Calculated properties

1. (Mg, V)-codoped AlN in the rocksalt structure (25% and 12.5% of cation sites, respectively), zero pressure, one Al$_{30}$Mg$_{12}$V$_6$N$_{48}$ SQS: PBEsol (remark: the same calculation in r2SCAN+rVV10 missed its lab check) relative energy with respect to the wurtzite phase 51.3 meV per formula unit
2. (Be, Sn)-codoped GaN in the rocksalt structure (8.33% and 8.33% of cation sites, respectively), zero pressure, one Ga$_{40}$Be$_4$Sn$_4$N$_{48}$ SQS: PBEsol (remark: the same calculation in r2SCAN+rVV10 missed its lab check) relative energy with respect to the wurtzite phase 772.0 meV per formula unit
3. B3-type AlN with cation-site occupancies of 4.17% Sr and 4.17% Zr, zero pressure, one Al$_{44}$Sr$_2$Zr$_2$N$_{48}$ SQS: PBEsol (remark: not checked against measurements) relative energy with respect to the wurtzite phase 69.2 meV per formula unit
4. B3 (zinc blende) GaN with 2.08% of the anion sites substituted by As, unstrained Ga$_{48}$N$_{47}$As supercell: PBEsol (remark: not checked against measurements) relative energy with respect to the wurtzite phase 8.9 meV per formula unit
5. zinc blende GaN with Mg on 18.8% of the cation sites and compensating vacancies on 6.25% of the N sites, stress-free, one quasi-random Ga39Mg9N45 cell: PBEsol (remark: not checked against measurements) relative energy with respect to the wurtzite phase 35.8 meV per formula unit
6. rock salt Zn0.67Mg0.33O with Se on 2.08% of the anion sites, stress-free, one quasi-random Zn32Mg16O47Se cell: HSE06 on r2SCAN+rVV10 geometries (remark: the same calculation in r2SCAN+rVV10 missed its lab check) relative energy with respect to the wurtzite phase 152.2 meV per formula unit
7. B3-type GaN with cation-site occupancies of 8.33% Be and 8.33% Ge, zero pressure, one Ga$_{40}$Be$_4$Ge$_4$N$_{48}$ SQS: PBEsol (remark: not checked against measurements) relative energy with respect to the wurtzite phase -7.1 meV per formula unit
8. Li/P co-substituted AlN in the layered hexagonal phase, kept flat, with cation-site fractions of 12.5% and 12.5%, respectively, zero pressure, one Al$_{36}$Li$_6$P$_6$N$_{48}$ SQS: r2SCAN+rVV10 (remark: not checked against measurements) relative energy with respect to the wurtzite phase 166.3 meV per formula unit